Yb4As3 (I-43d): calculated and measured properties

### Density
| source | value | notes |
|---|---|---|
| DFT (r2SCAN) | 9.08 g/cm³ | calculated |
| r²SCAN+rVV10 | 9.26 g/cm³ | calculated |
| experiment | 8.977 g/cm³ | anti-Th3P4 type, X-ray diffraction |

### Lattice constant a
| source | value | notes |
|---|---|---|
| DFT (r2SCAN) | 8.768 Å | calculated |
| experiment | 8.789 Å | - |
| experiment | 8.791 Å | anti-Th3P4 type, powder, Guinier X-ray diffraction |